Compound  Case  Functional  Remark  Frozen-atom removal energy (to take neutral H far away with every atom frozen) [eV]
Si0.5Ge0.5(100), with OH on each dimer's Si and H on its Ge, on alternate sides of the row  recoil ejection of H from the surface, kick along the outward normal to the H atom, which has 1 H-O bond to the surface and is outermost, 1.22 nm² cell at 0 K  r2SCAN+rVV10 on r2SCAN geometries  not checked against measurements  4.46